Calculated properties

SnS (tin monosulfide) (space group Cmcm, #63), (001) facet, terminated by a half-occupied layer of SnS, with SnS beneath | r2SCAN+rVV10 | outer atoms move out from slab middle (S) 0.03 Å | outer atoms move out from slab middle (Sn) -0.27 Å
MgZnS2 (11-20) surface (space group P3m1, #156), MgZnS2-terminated, with MgZnS2 beneath | DFT-r2SCAN | outer atoms move out from slab middle (Mg) -0.24 Å | outer atoms move out from slab middle (Zn) -0.52 Å
Ag2CuVTe4 (space group P-42m), (001) surface, ending in half a plane of Cu over 2 Te | r2SCAN+rVV10 | outer atoms move out from slab middle (Cu) -0.39 Å
Eu2Ge (101) surface (space group Pnma, #62), Ge-terminated, with Eu beneath | DFT-r2SCAN | outer atoms move out from slab middle (Ge) -0.23 Å
NiIr2 (011) surface (space group Immm, #71), terminated by a half-occupied layer of Ni, with Ir beneath | DFT-r2SCAN | outer atoms move out from slab middle (Ni) -0.19 Å
CsFe2Se3 (130) surface (space group Cmcm, #63), Se-terminated, with Se beneath | r2SCAN+rVV10 | outer atoms move out from slab middle (Se) -0.08 Å
L12 NbRu3 (111) surface (space group Pm-3m, #221), NbRu3-terminated, with NbRu3 beneath | DFT-r2SCAN | outer atoms move out from slab middle (Nb) -0.13 Å | outer atoms move out from slab middle (Ru) -0.07 Å
Hf2Zr2C3 (20-1) surface (space group C2/m, #12), Hf-terminated, with C beneath | DFT-r2SCAN | outer atoms move out from slab middle (Hf) -0.17 Å
Hf3Nb2Ga3 (0001) surface (space group P63/mcm, #193), terminated by a half-occupied layer of Nb, with Hf3Ga3 beneath | DFT-r2SCAN | outer atoms move out from slab middle (Nb) -0.20 Å
Pd3Te4 (20-1) surface (space group C2/m, #12), Te-terminated, with Pd beneath | DFT-r2SCAN | outer atoms move out from slab middle (Te) -0.05 Å
MnS2 (manganese disulfide) (space group Pnnm, #58), (101) facet, S-terminated, with Mn beneath | DFT-r2SCAN | outer atoms move out from slab middle (S) 0.04 Å
Co2(TeO3)F2 (space group Pnma), (010) surface, ending in half a plane of TeO over O | r2SCAN+U | outer atoms move out from slab middle (Te) -0.21 Å | outer atoms move out from slab middle (O) -0.14 Å
Na2O2 (sodium peroxide) (space group P-62m, #189), (10-10) facet, Na-terminated, with 2 O, Na and Na2O2 beneath | DFT-r2SCAN | outer atoms move out from slab middle (Na) -0.09 Å
Cu2Mg7O9 (12-2) surface (space group P-1, #2), Cu2Mg7O9-terminated, with Cu2Mg7O9 beneath | DFT-r2SCAN | outer atoms move out from slab middle (O) 0.05 Å | outer atoms move out from slab middle (Mg) 0.00 Å | outer atoms move out from slab middle (Cu) 0.07 Å
Tutton salt Tl2Zn(SO4)2·6H2O (010) surface, O-terminated, with H beneath | DFT-r2SCAN | outer atoms move out from slab middle (O) -0.07 Å
double perovskite Ba2CaTeO6 (111) surface, terminated by a half-occupied layer of Ca, with Ba beneath | DFT-r2SCAN | outer atoms move out from slab middle (Ca) -0.22 Å
CrNbF6 (001) surface (space group I4/mmm, #139), F-terminated, with CrNbF4 beneath | r2SCAN+U | outer atoms move out from slab middle (F) -0.04 Å
L21 Cu2TiIn (110) surface, Cu2TiIn-terminated, with Cu2TiIn beneath | DFT-r2SCAN | outer atoms move out from slab middle (Cu) -0.04 Å | outer atoms move out from slab middle (Ti) -0.11 Å | outer atoms move out from slab middle (In) 0.24 Å
Ga2AlAsSe3 (010) surface (space group Cm, #8), Ga2AlAsSe3-terminated, with Ga2AlAsSe3 beneath | r2SCAN+rVV10 | outer atoms move out from slab middle (Al) -0.45 Å | outer atoms move out from slab middle (As) 0.28 Å
U2W3Si4 (100) surface (space group P21/c, #14), Si-terminated, with U beneath | DFT-r2SCAN | outer atoms move out from slab middle (Si) 0.00 Å
C49-titanium disilicide (110) surface, Ti-terminated, with Si beneath | DFT-r2SCAN | outer atoms move out from slab middle (Ti) -0.21 Å
alpha-ZnP2O6 (space group C2/c), (010) surface, ending in 2 O over Zn | DFT-r2SCAN | outer atoms move out from slab middle (O) 0.14 Å
Pd2Se (110) surface (space group C2/c, #15), Se-terminated, with Pd beneath | DFT-r2SCAN | outer atoms move out from slab middle (Se) -0.02 Å
Ba3Cr2S6 (11-20) surface (space group R-3c, #167), terminated by 2 Ba, with 2 S beneath | DFT-r2SCAN | outer atoms move out from slab middle (Ba) -0.23 Å
BaZnSn2 (001) surface (space group Cmcm, #63), BaZnSn2-terminated, with BaZnSn2 beneath | DFT-r2SCAN | outer atoms move out from slab middle (Ba) 0.02 Å | outer atoms move out from slab middle (Zn) -0.30 Å
InTa3O9 (space group P21/m), (102) surface, ending in 2 O over O | DFT-r2SCAN | outer atoms move out from slab middle (O) -0.45 Å
Ge2Se3 (01-15) surface (space group R-3m, #166), Se-terminated, with Ge2Se beneath | r2SCAN+rVV10 | outer atoms move out from slab middle (Se) 0.28 Å
HfNi4P2 (211) surface (space group P42/mnm, #136), Ni-terminated, with NiP beneath | DFT-r2SCAN | outer atoms move out from slab middle (Ni) -0.13 Å
Nb4MoSb4 (310) surface (space group I4/m, #87), terminated by Sb (out of NbSb), with Nb, Sb, Nb (out of NbSb) and Mo beneath | DFT-r2SCAN | outer atoms move out from slab middle (Sb) 0.32 Å
Sc2Ge3 (101) surface (space group Immm, #71), terminated by a half-occupied layer of Ge, with Sc beneath | DFT-r2SCAN | outer atoms move out from slab middle (Ge) -0.01 Å
CaAuIn (100) surface (space group Pnma, #62), Ca-terminated, with In beneath | DFT-r2SCAN | outer atoms move out from slab middle (Ca) -0.30 Å
InGeSbO6 (110) surface (space group P42nm, #102), terminated by 2 O, with O beneath | DFT-r2SCAN | outer atoms move out from slab middle (O) 0.03 Å